Simulation summary

non-crystalline Ga-Zn oxide of metal composition Ga:Zn = 1:5, Zn atom (bonded to 4 O at 1.88 to 2.10 Å), quenched sample no. 7, free of defects by DFT (r2SCAN) (remark: such values missed their lab check; a learned potential made the glass) => quadrupole coupling C_Q of ⁶⁷Zn -23.6 MHz, field-gradient asymmetry η 0.70
amorphous 1:1:4 indium-gallium-zinc oxide, Zn atom (bonded to 4 O; 3.72 Å from the defect) at interstitial H (charge -1; as a hydroxyl; nearest metals Zn at 2.3 Å, Zn at 2.7 Å, Zn at 2.7 Å, Ga at 2.8 Å and In at 2.8 Å) by LAK on r²SCAN geometries (remark: such values missed their lab check; a learned potential made the glass; metals trap two of the electrons, and in HSE06 such forms are almost never as stable as charge +1; includes a lasting rearrangement of the glass) => quadrupole coupling C_Q of ⁶⁷Zn -23.8 MHz
amorphous 2:1:2 indium-gallium-zinc oxide, Zn atom (bonded to 4 O; 3.11 Å from the defect) at interstitial H (charge -1; as a hydroxyl; nearest metals Zn at 2.4 Å, In at 2.5 Å, Zn at 2.7 Å, In at 2.9 Å and In at 3.0 Å) by DFT (r2SCAN) (remark: such values missed their lab check; a learned potential made the glass; it may ionize in a larger cell; metals trap two of the electrons, and in HSE06 such forms are almost never as stable as charge +1) => quadrupole coupling C_Q of ⁶⁷Zn 21.8 MHz, field-gradient asymmetry η 0.06
amorphous In-Ga-Zn oxide (In:Ga:Zn = 3:1:2), Zn atom (bonded to 4 O; 2.29 Å from the defect) at interstitial H (charge -1; as H on metal; nearest metals In at 1.9 Å, In at 2.0 Å, Zn at 2.3 Å, Zn at 2.8 Å and In at 3.2 Å) by HSE06 on r²SCAN geometries (remark: such values missed their lab check; a learned potential made the glass; usually not the lowest form at this charge) => quadrupole coupling C_Q of ⁶⁷Zn 17.5 MHz